Simulation summary

CHCCH(CH)O(ads) on Rh(100) by rev-vdW-DF2 -> net adsorbate charge (Bader partitioning of the electron density) -0.90 e, change in work function due to adsorption of one adsorbate per 1.16 nm² -0.44 eV, largest harmonic frequency of the adsorbed species 2967 cm⁻¹